Computed values

When the barium chromium technetium oxide Ba2CrTcO6 (space group Fm-3m, #225) is calculated with r²SCAN+U, the calculated band gap is 0.00 eV. When KPO3 (space group P212121) is calculated with DD-r²SCANH, the calculated band gap is 9.95 eV. We ran DFT (r2SCAN) on KIOF4 (space group P1, #1) and found that its calculated band gap is 5.41 eV. We ran hybrid DFT (HSE06) on the bismuth beryllium iodide BiBeI4 (space group P422, #89) and found that its calculated band gap is 1.19 eV.